Simulation summary

| compound | case | theory | remark | sum of Al atomic spin populations [electrons] | sum of K atomic spin populations [electrons] | sum of N atomic spin populations [electrons] |
|---|---|---|---|---|---|---|
| wurtzite AlN | Al-site K (K_Al), +1 charge state, S = 3/2, near-C3v symmetry | DD-PBE0 on HSE06 geometries | a state with opposed spins is lower; the ground state is unsure | 0.01 | 0.13 | 2.86 |